Within AM05, Mg2ZnO3 (space group I4/mmm) (-1.2% uniaxial strain along [110]) is found to have a calculated direct gap Eg,dir of 3.277 eV.
tetragonal HfAu₂Mg (space group P4/mmm) was studied in r²SCAN+SOC, where its formation energy equals -0.6 eV per atom.
hexagonal TiRuGe (space group P6̄2m) was studied in MACE-MPA-0 (machine-learned potential) (remark: doubtful: it relaxed to a cell whose proportions differ from the given one's by over 8%), where its GH equals 59.49 GPa, its Hill Young's modulus EH equals 161.0 GPa, its elastic stiffness coefficient c11 equals 296.9 GPa, its elastic stiffness coefficient c12 equals 143.8 GPa, its elastic stiffness coefficient c13 equals 163.3 GPa and its elastic stiffness coefficient c33 equals 177.4 GPa.
Within SevenNet-l3i5 (machine-learned potential), monoclinic RhInO₄ (space group P2₁/c) is found to have a K0 of 108 GPa.
orthorhombic ZnSbP (space group I2₁2₁2₁) was studied in MACE-MPA-0 (machine-learned potential), where its formation energy equals 0.0 eV per atom.
GdScO3 (space group Pnma) (-3% uniaxial strain along [001], other dimensions held) was studied in DFT-PBEsol (remark: doubtful), where its E_strain equals 10.19 meV per atom.
Within DFT (r2SCAN), tetragonal Ti₂Ru₃Al (space group P4/mmm) (+1.2% biaxial strain in the (001) plane) is found to have an E_strain of 5.711 meV per atom and a mean in-plane stress σ∥ (positive = tensile) of 5.343 GPa.
tetragonal LaRu₂Al₂ (space group I4/mmm) was studied in hybrid DFT (HSE06), where its V/N equals 19 A^3/atom.
Co2FeAl (space group Fm-3m) was studied in DFT (LDA), where its magnetic moment equals 1.2 μB per atom. As measured, it has a saturation moment per atom of 1.32 μB (L2_1, 4 K).
Within HISS, Ir5Rh3 (space group P4/mmm) is found to have a near-Fermi-level density of states (DOS, window half-width ≈ 0.2 eV) of 0.677 states/eV per atom.
VP4 (space group C2/c) (-1.6% biaxial strain in the (100) plane) was studied in DFT (r2SCAN), where its longest P–neighbour distance in the first coordination sphere equals 2.402 Å and its out-of-plane strain normal to (100) equals 0.760 %.
rhombohedral GePTe₃ (space group R3̄) (-1.5% biaxial strain in the (0001) plane) was studied in vdW-DF3-opt2, where its E_strain equals 3.357 meV per atom and its mean in-plane stress σ∥ (positive = tensile) equals -1.299 GPa.